RPBE predicts that Cu self-diffusion along the coincidence interface of Cu(111) with Ti-terminated TiN(111) (matched at 4:3 surface cells, rotated by 30°, TiN strained by -2.4% and -2.4%) (remark: the same calculation in r2SCAN missed its lab check; an idealized interface) has a formation energy of a Cu vacancy, E$_{f}$^vac of 0.97 eV and a Cu self-interstitial formation energy of 1.35 eV.